First-principles data

formula; space group; case; method; remark; electron band mass [mₑ]
GeSi2O6; C2; (100) plane strained biaxially by +0.5%; AM05; -; 0.56
MnTiO3; R3c; -; r²SCAN; doubtful; 2.72
Pb2WTeO8; I-4; -; GGA-PBE; -; 1.42
AlB3N4; Imm2; -; r2SCAN+D3(BJ); -; 0.50
PbCdSe2; P3m1; -; TPSS; -; 0.38
GaAl2P3; P3m1; -; GGA-PBE; -; 0.35
FePdAs2Se2; P21; -; GGA-PBEsol; doubtful: the gap is so narrow that the bands may be inverted; 0.31
tetragonal zinc difluoride; -; -1.5% [001] uniaxial strain; r²SCAN; -; 0.45
ScAgBr4; P2/m; -; GLLB-SC; doubtful; 1.53
Li7TaO6; R3; -1.5% [1-100] uniaxial strain; GGA-PBE; doubtful; 2.46
ordered Ge2.5Si0.5N4; I-4; -; GGA-PBEsol; -; 0.26
MgZn2O3; Cm; -; GGA-PBEsol; -; 0.22